Simulation summary

(131) Ta2NbB2 surface (Cmmm, #65) by r2SCAN -> surface energy per unit area 3.2 J m⁻²
(100) Rb4SnO4 surface (I41/acd, #142) by r2SCAN -> surface energy per unit area 0.1 J m⁻²
low tridymite (SiO2) (Cc, #9), (101) face by r2SCAN (remark: may be polar) -> surface energy per unit area 2.0 J m⁻² [experiment: SiO2 (amorphous): mean surface energy = 0.259 J/m² (296 K, heat of solution)]
Na3Li8Er3O10 (C2/c), (401) surface by r2SCAN -> surface energy per unit area 1.0 J m⁻²
(331) gamma-CuI surface by r2SCAN -> surface energy per unit area 0.2 J m⁻²
CoAlO3 (R3c), (01-12) surface, no spin by r2SCAN (remark: may be polar) -> surface energy per unit area 1.9 J m⁻²
(101) Zr2CoNiGeSb surface (P21/m, #11) by r2SCAN -> surface energy per unit area 1.4 J m⁻²
VS (P63/mmc), (10-12) surface by r2SCAN -> surface energy per unit area 1.2 J m⁻²
CdBe3Se4 (Pmn21), (230) surface by r2SCAN -> surface energy per unit area 0.4 J m⁻²
(101) Gd2MnIrB4 surface (P21/m, #11) by r²SCAN+rVV10 -> surface energy per unit area 1.8 J m⁻²
(001) Sc2Tc2C3 surface (C2/m, #12) by r2SCAN -> surface energy per unit area 1.9 J m⁻²
(111) AlSn6O8 surface (F-43m, #216) by r2SCAN -> surface energy per unit area 0.5 J m⁻²
SrSb2Te4 (R-3m), (0001) surface by r²SCAN+rVV10 -> surface energy per unit area 0.1 J m⁻²
(100) MnCoAs surface (F-43m, #216) by r2SCAN -> surface energy per unit area 1.6 J m⁻²
(100) NaVCl6 surface (C2/c, #15) by r²SCAN+rVV10 (remark: perhaps lowered by a distortion) -> surface energy per unit area 0.2 J m⁻²
(0001) Ga5Bi2 surface (R-3m, #166) by r²SCAN+D4 -> surface energy per unit area 0.2 J m⁻²
SmHgW2O8 (P-1), (001) surface by r²SCAN+rVV10 -> surface energy per unit area 0.6 J m⁻²
KBeAlAs2 (I-4m2), (105) surface by r²SCAN+rVV10 (remark: may be polar) -> surface energy per unit area 0.6 J m⁻²
(101) Rb3ReO5 surface (P-421m, #113) by r2SCAN -> surface energy per unit area 0.3 J m⁻²
(100) Cu2BeSnTe4 surface (I-4, #82) by r²SCAN+rVV10 -> surface energy per unit area 0.6 J m⁻²
(211) Tc5Si3 surface (I4/mcm, #140) by r2SCAN -> surface energy per unit area 2.3 J m⁻²
(001) Sc2Fe3Ga4 surface (Fmmm, #69) by r2SCAN -> surface energy per unit area 0.9 J m⁻²
(100) BaMg3GeN4 surface (Cm, #8) by r2SCAN (remark: may be polar) -> surface energy per unit area 1.1 J m⁻²
(103) FeAl2N3 surface (I-4m2, #119) by r2SCAN (remark: may be polar) -> surface energy per unit area 2.6 J m⁻²